Crystal & Space group & Case & Functional & Remark & Result \\
\hline
CaNiO$_3$ (11$\bar{2}$0) surface & R$\bar{3}$c & 8.0 Å thick film & GGA-PBEsol & - & surface energy σ 1.01 J/m² \\
Ti$_2$TaRu$_6$Al$_3$ & P$\bar{3}$m1 & - & GGA-PBEsol & without LO-TO splitting & highest Γ-point phonon frequency 327 cm⁻¹ \\
Cd$_3$Zn$_3$S$_4$Se$_2$ & P$\bar{4}$m2 & - & r2SCAN+rVV10 & - & calculated width of the largest electronic gap close to E$_F$ 1.583 eV; calculated E$_{LUMO}$ − E$_{HOMO}$ 1.583 eV \\
U2RhC2 & I4/mmm & (001) surface, 6.2 Å film & mBEEF & - & mean density of states in a window of roughly ±0.2 eV centred on E$_F$ 1.672 states/eV per atom; spin polarization P close to the Fermi level 84.60 %; maximum atom-resolved spin moment 1.588 μ_B \\
1T-PdSe2 & P-3m1 & - & HSEsol & - & mean density of states in a window of roughly ±0.2 eV centred on E$_F$ 0.300 states/eV per atom; average v$_F$ 5.883 10⁵ m/s \\
Ge (001) surface & P4$_2$/mnm & H-terminated 10.0 Å slab & HSE06 hybrid DFT & - & calculated electronic band gap 2.01 eV \\
TiWP$_2$ & P$\bar{3}$m1 & neutral Ti self-interstitial, pure-element reservoirs, 36-atom supercell & AM05 & doubtful: it includes the strain energy of another functional's geometry & formation enthalpy 2.99 eV \\
Cu2Cd3HgGa2Se8 & C2 & - & r2SCAN meta-GGA & - & conduction-band effective mass 0.05 m0 \\